Calculated properties

* gaseous Ga(OAc)⁻, doublet, anion of: (acetato)gallium: ωB97X-D3(BJ) (remark: more diffuse functions might bind the anion more; the ion is at best metastable) shortest central atom–ligand distance d(Ga–O) 2.263 Å, longest Ga–O distance from the central atom to a ligand 2.395 Å, O–Ga–O interatomic angle 57 degrees
* gaseous [Ga(OH)3]2: PBE0-D3(BJ) shortest center-to-ligand Ga-O distance 1.775 Å, longest Ga-O bond length, centre to ligand 1.935 Å, q_IAO of the central Ga 1.27 e, Q_Bader of the central Ga 1.95 e, intramolecular distance between the two central atoms 2.923 Å
* gaseous Ga(dmap)3, dmap: 1-dimethylamino-2-propoxo: PBE0-D3(BJ) shortest center-to-ligand Ga-O distance 1.813 Å, longest Ga-O bond length, centre to ligand 1.845 Å, shortest center-to-ligand Ga-N distance 2.201 Å, longest Ga-N bond length, centre to ligand 3.732 Å, q_IAO of the central Ga 1.06 e, Q_Bader of the central Ga 1.92 e
* gaseous Ga(acac)2, name: bis(acetylacetonato)gallium: ωB97X-D3(BJ) shortest central atom–ligand distance d(Ga–O) 1.798 Å, longest Ga–O distance from the central atom to a ligand 1.890 Å, narrowest O–Ga–O angle 96 degrees, maximum O–Ga–O valence angle 113 degrees